Calculated properties

1. 0.25 ML O(hcp)/Ru(0001)-(2×2), surface Ru atom (bonded to 9 Ru, and to Cl of the adsorbate; 1.2 Å below the adsorbate-free surface's top heavy atom) beside intact adsorbed SiH3Cl, coverage 0.99 per nm²: r2SCAN+rVV10 (remark: at best metastable, as a reacted form is lower) shortest bond length Ru-Ru 2.58 Å, longest bond length Ru-Ru 2.72 Å, bond length Ru-Cl (to the adsorbate) 2.57 Å